First-principles data

beta-CaAlF₅, (001) facet, top layer F, then F and Al, from the bulk band edges; r²SCAN; E_vac − E_VBM: 9.06 eV
tetragonal GdOBr (space group P4/nmm), (001) facet, top layer Br, then Gd, from the bulk band edges; r2SCAN+rVV10; E_vac − E_VBM: 7.35 eV
Sr2SnO4 (space group P42/ncm), (100) surface, ending in half a plane of O over O, from the bulk band edges; HSE06; E_vac − E_VBM: 7.06 eV
AgBiS2 (space group R-3m), (10-14) surface, ending in AgBiS2 over AgBiS2, from the bulk band edges; HSE06; E_vac − E_VBM: 4.72 eV
orthorhombic LaSiAs₃ (space group Pna2₁), (110) facet, top layer La, then LaAs, from the bulk band edges; r²SCAN; E_vac − E_VBM: 4.27 eV
fergusonite CeNbO₄, (111̄) facet, top layer O, then Ce, from the bulk band edges; r2SCAN+U; E_vac − E_VBM: 2.78 eV
monoclinic In₂Ge₂O₇, (110) facet, top layer 2 O, then In, from the bulk band edges; HSE06; E_vac − E_VBM: 8.81 eV
orthorhombic PdO₂ (space group Pnnm), (110) facet, top layer O, then O and 2 Pd, from the bulk band edges; r²SCAN; E_vac − E_VBM: 7.76 eV
Na2TiCl4 (space group Pbam), (010) surface, ending in Cl over Ti, from the bulk band edges; r2SCAN+U; E_vac − E_VBM: 4.61 eV
orthorhombic InSbSe₃ (space group Pnma), (103) facet, top layer Se, then Sb, Se, 2 Se, Se, InSe and Sb, from the bulk band edges; HSE06; E_vac − E_VBM: 5.66 eV
trigonal Cd₂TeSe (space group P3m1), (101̄2) facet, top layer a half-occupied layer of Cd, then Te, from the bulk band edges; HSE06; E_vac − E_VBM: 5.78 eV
In4As3P (space group Pmm2), (001) surface, ending in half a plane of In over 2 As, from the bulk band edges; r2SCAN+rVV10; E_vac − E_VBM: 4.75 eV